First-principles data

crystal & space group & case & theory & remark & result \\
\hline
Co_4 on unpassivated Si(100) p(2×2) (buckled-dimer reconstruction) & - & prior to any reaction with the substrate & r2SCAN+rVV10 & this method missed its lab check; an atom lies within the surface; may include a change of the surface itself; the two forms lie at unlike depths, so it's no preference of shape; rests on an intact structure that is metastable against reacting with the surface; its magnetic state differs between methods; the flat form isn't level & total energy difference, heaped or upright configuration minus flat-lying configuration 1.62 eV \\
the reaction IrO(EtCp)* → IrO* + (EtCp)* on Ir(100) & - & - & harmonic transition-state theory on RPBE//rev-vdW-DF2 & - & 300 °C reverse rate constant per site at unit coverages, log10(k/s⁻¹) -3.0 \\
HZO & Pc & nitrogen–yttrium defect pair (N(O)–Y(Zr)), ordered phase of the alloy, minimum-energy defect configuration at each q & r2SCAN & the supercell may bias an open shell's anisotropy; not checked against measurements & strain derivative of the defect formation energy, dE_f/dε, for biaxial tension in the (001) plane, q = +1, E_F at the VBM -191 meV/%; strain sensitivity of the charged-state formation energy at the VBM, q = +1, uniaxial tensile stress along [100], signed per unit tensile strain -11 meV/% \\
zinc-blende ZnS(110), with one H2S for each top Zn, a third of them split into SH and H & - & recoil ejection of Zn(SH) from the surface, single trajectory, recoil energy 10.83 eV, whole Zn(SH) group kicked along the outward surface normal, 3 Zn–S bonds to the surface, group's Zn atom 2.71 Å below the topmost atom, 1.22 nm² cell, 0 K & r2SCAN molecular dynamics & - & net potential-energy increase ΔE_p after 92.92 fs 5.27 eV; net potential-energy increase ΔE_p after 112.72 fs 5.88 eV; net potential-energy increase ΔE_p after 134.72 fs 6.41 eV; net potential-energy increase ΔE_p after 161.12 fs 6.95 eV; net potential-energy increase ΔE_p after 191.92 fs 7.00 eV; net potential-energy increase ΔE_p after 229.32 fs 7.32 eV \\
SiH3SiHSiH3 adsorbed on Si-terminated IrSi(011) (axes b < a < c) precovered with 8.9 Cl per nm² & - & 1.57 nm² cell & r2SCAN+rVV10//rev-vdW-DF2 & the same calculation in rev-vdW-DF2 missed its lab check on clean surfaces; the layer rearranges into a higher form than its reference, and a lower one may exist & E_f (vs. SiH4(g), H2(g)) -0.61 eV \\
MgSiO3 in the amorphous state & - & reaction Mg-O + HCl → Mg-Cl + H-O of one molecule with one Mg-O bond, at one 1.91 Å bond picked for a low transition state, with the attacked Mg bonded to 5 O, and the leaving O to 1 Si and 2 Mg at angles of 88° and 170° to the bond, before the molecule comes & r2SCAN+rVV10 & a learned potential made the glass & net charge on the attacked Mg by Bader partitioning 1.72 e; Bader charge on the leaving O atom -1.64 e \\
clean m-HfO2(001) & - & N atom (bonded to 2 C and Hf, and to Hf of the surface; one of 2 alike) of intact adsorbed Hf(NMe2)4, adsorbate coverage of 0.95 per nm² & r2SCAN ΔSCF on r2SCAN+rVV10 geometries & not checked against measurements; the surface is metastable, as it has a lower form; partly dissociated, with a bond stretched by over 18%; includes a rearrangement of the slab & shift of the nitrogen 1s binding energy from that of nitrogen bonded to 2 C and one Hf in tetrakis(dimethylamino)hafnium vapour 0.22 eV; N 1s core-level shift in the initial-state approximation, referenced to N bonded to 2 C and Hf in gas-phase Hf[N(CH3)2]4 1.37 eV; final-state contribution to the N 1s binding energy shift relative to N bonded to 2 C and Hf in gas-phase Hf(NMe2)4 -1.15 eV \\
interstitial Cu diffusion along the (11-22) twin boundary in WC-type TaN & - & - & r2SCAN & not checked against measurements; a path might leave an antisite behind & lowest-direction migration energy relative to bulk -3.81 eV; migration barrier in the easiest direction minus the bulk's, plus the segregation energy -11.42 eV \\
amorphous indium gallium zinc oxide with an atomic ratio of In:Ga:Zn = 3:1:2 & - & O atom (bonded to 3 In and 1 Zn; 2.79 Å from the defect) at an O vacancy (charge 0; the missing O was bonded to 4 In; nearest metals In at 2.0 Å, In at 2.1 Å, In at 2.2 Å, In at 2.6 Å and Ga at 3.5 Å) & r2SCAN & such values missed their lab check; a learned potential made the glass; includes a lasting rearrangement of the glass & ¹⁷O quadrupolar coupling constant C_Q 3.11 MHz; quadrupolar asymmetry 0.88 \\
WF6 on AlN(0001) where each top Al atom carries either OH (three in four) or H2O (one in four) & - & coverage 1.00 × 10¹⁴ cm⁻², molecular state & rev-vdW-DF2//r2SCAN+rVV10 & not checked against measurements; the slab has an unscreened polarization field; the surface is metastable, as it has a lower form; a bond of the surface opens & E_slab+ads − E_slab − E_ads,free -1.46 eV \\
amorphous indium gallium zinc oxide with an atomic ratio of In:Ga:Zn = 2:1:1 & - & Zn atom (bonded to 6 O; 3.61 Å from the defect) at an O vacancy (charge 0; the missing O was bonded to 1 In and 2 Ga; nearest metals Ga at 1.1 Å, Ga at 1.7 Å, In at 2.6 Å, In at 3.0 Å and Zn at 3.3 Å) & LAK on r2SCAN geometries & such values missed their lab check; a learned potential made the glass & C_Q(⁶⁷Zn) 11.5 MHz \\
hafnium carbide & Fm-3m & ruthenium diffusion by exchange with a vacancy, replacing carbon, with a carbon-site vacancy as its partner & optB86b-vdW on r2SCAN geometries & the same calculation in r2SCAN missed its lab check & Q at fixed vacancy concentration 2.17 eV \\
otherwise uncovered (110) surface of GaSb & - & reaction PHC(CH3)3* → PH* + H* + CH2C(CH3)2(g) (β-hydride elimination; the group's β H atom goes to a surface Sb atom that is three or more bonds from its site) at two bonded surface atoms (Ga-PHC(CH3)3 and Sb-H), periodic surface cell, 1.58 nm² & RPBE//r2SCAN+rVV10 & not checked against measurements & reaction energy to the separated products 2.22 eV; reaction energy ΔE before by-product desorption, products adsorbed 2.44 eV; energy required to desorb the gaseous product -0.22 eV \\
a single Sb adatom at a B step (with a triangular microfacet) of Ti(0001) & - & - & PBEsol & the same calculation in r2SCAN+rVV10 missed its lab check on barriers; the program warned about an electronic state & activation energy for adatom hopping on the upper terrace 0.092 eV; ESB for a descending hop (descent transition state relative to terrace transition state) 0.680 eV; additional step-edge barrier for exchange descent, taken as descent saddle energy minus terrace saddle energy -0.061 eV \\
defective monoclinic ZrO2 (P21/c) containing non-charge-compensated O vacancies, 1.56% of O sites & - & coherent with the polar phase's (001) plane at 0% biaxial strain, in its own energetically preferred orientation, Zr32O63 simulation cell & r2SCAN+rVV10 & not checked against measurements & energy difference from the polar Pca2_1 film, E − E_film(Pca2_1) -25.1 meV per formula unit \\
SiHCl3 adsorbed on Si-terminated C54-TiSi2(111) precovered with 5.9 I per nm² & - & 1.36 nm² cell & r2SCAN+rVV10//rev-vdW-DF2 & the same calculation in rev-vdW-DF2 missed its lab check on clean surfaces; the layer has a lower arrangement that the search missed & chemisorption or physisorption energy (negative if bound) -0.34 eV \\